{"compound": "La3IrSb", "space_group": "No. 62", "method": "r²SCAN+rVV10", "average atomic basin volume of lanthanum from Bader analysis [Å³]": 25.8, "average atomic basin volume of iridium from Bader analysis [Å³]": 35.1, "average atomic basin volume of antimony from Bader analysis [Å³]": 42.4}
{"compound": "Sr2Pb", "space_group": "No. 62", "method": "r²SCAN with spin–orbit coupling", "VB spin splitting [meV]": 0.00, "valence-band spin-splitting coefficient α [eV Å]": 0.00, "conduction-band spin splitting [meV]": 0.00, "CB spin-splitting coefficient α [eV Å]": 0.00}